Within revTPSS, tetragonal ZrC2 in I4_1/amd (in the unit cell of ZrO2) is found to have an electronic density of states near the Fermi level (within about 0.2 eV) of 0.489 states/eV per atom.

Within LDA, tetragonal GeGa2Se2Te2 in I-4m2 is found to have an electronic density of states near the Fermi level (within about 0.2 eV) of 0.447 states/eV per atom.

orthorhombic Hf2VWSi4 in Pmmm was studied in WC, where its electronic density of states near the Fermi level (within about 0.2 eV) equals 0.713 states/eV per atom.

Within revPBE, B2 TiRu in Pm-3m is found to have an electronic density of states near the Fermi level (within about 0.2 eV) of 0.266 states/eV per atom and a ⟨vF⟩ of 6.427 10⁵ m/s.

1T-CrSe2 (+1.5% isotropic strain within the (0001) plane) was studied in rev-vdW-DF2, where its electronic density of states near the Fermi level (within about 0.2 eV) equals 0.586 states/eV per atom, its ⟨vF⟩ equals 3.790 10⁵ m/s, its electron spin polarization in an energy window around EF equals 68.55 %, its highest spin moment of any atom equals 2.516 Bohr magnetons, its strain energy equals 3.410 meV per atom and its mean in-plane normal stress in the tension-positive convention equals 1.776 GPa.

hexagonal ordered Si0.5Ge0.5 in P6_3/mmc was studied in LDA, where its electronic density of states near the Fermi level (within about 0.2 eV) equals 0.365 states/eV per atom, its ⟨vF⟩ equals 11.11 10⁵ m/s, its arithmetic mean of the Voigt and Reuss shear moduli equals 29.29 GPa, its E_VRH equals 78.76 GPa and its relative energy E_rel (reference: P3m1 structure) equals 264.3 meV per atom.

trigonal SnReSe4 in P-3m1 (pressurized to 0.5 GPa) was studied in rev-vdW-DF2, where its electronic density of states near the Fermi level (within about 0.2 eV) equals 0.463 states/eV per atom, its electron spin polarization in an energy window around EF equals 51.20 % and its highest spin moment of any atom equals 0.868 Bohr magnetons.

Within WC, dyscrasite (Ag3Sb) in Pmm2 is found to have an electronic density of states near the Fermi level (within about 0.2 eV) of 0.275 states/eV per atom and a ⟨vF⟩ of 9.289 10⁵ m/s.